* Cd1 Pb1 S1 Se1 [P-6m2], fixed MgPbSSe cell: r2SCAN+rVV10 mean distance to the nearest neighbour 2.816 Å, mean distance from the Cd site to its 7 nearest neighbours 2.806 Å
* SrSnSSe [P4/mmm], on the lattice of SrPbSSe: r²SCAN mean distance to the nearest neighbour 3.047 Å, mean distance from the Sn site to its 6 nearest neighbours 3.062 Å
* Ba3 Cu2 O5 S2 Sc2 [I4/mmm]: GAM mean electronic relative permittivity 5.449, long-wavelength refractive index (mean over directions) 2.334, birefringence (extraordinary less ordinary index) -0.081
* TeSe2 [C2/m], -3% biaxial strain in the (100) plane: LMBJ calculated band gap 0.99 eV